First-principles data

PBEsol run on Au4Si (I-42m), -1.5% uniaxial strain along [110] finished: lowest optical phonon frequency at Γ (imaginary shown as negative) = 33.43 cm⁻¹
r2SCAN run on Ca2Rh3Ni (R-3m), +2% [1-100] uniaxial strain finished: lowest optical phonon frequency at Γ (imaginary shown as negative) = 101.7 cm⁻¹
r2SCAN run on Sn5STe4 (C2/m) finished: lowest optical phonon frequency at Γ (imaginary shown as negative) = -72.58 cm⁻¹
PET-OMat-S+D3(BJ) (machine-learned potential) run on Lu2S3 (Pnma) finished: lowest optical phonon frequency at Γ (imaginary shown as negative) = 48.84 cm⁻¹
PET-OMat-S (machine-learned potential) run on InAsS (P21/m) finished: lowest optical phonon frequency at Γ (imaginary shown as negative) = 24.89 cm⁻¹
r2SCAN run on SnSi2O6 (Ima2) finished: lowest optical phonon frequency at Γ (imaginary shown as negative) = -62.40 cm⁻¹
r2SCAN run on Mg4GeTe3S2 (Cm), in the unit cell of Mg4GeSe3S2 finished: lowest optical phonon frequency at Γ (imaginary shown as negative) = 43.55 cm⁻¹
r2SCAN run on Na2Li4PSb (Pmm2) finished: lowest optical phonon frequency at Γ (imaginary shown as negative) = 80.72 cm⁻¹